First-principles data

silicon carbide (11-20) (P6_3mc) (4H polytype, 15.4 Å slab, relaxed in the 1×1 cell, cut between atomic planes 1.54 Å apart, with Si and C outermost on both sides, for the C atom 0.10 Å below the outermost atom) was studied in r2SCAN, where its outward displacement from the ideal bulk position equals -0.07 Å, its in-plane shift Δr_∥ from the bulk lattice site equals 0.08 Å, its QTAIM atomic charge equals -2.62 e and its minimum C-Si distance equals 1.748 Å.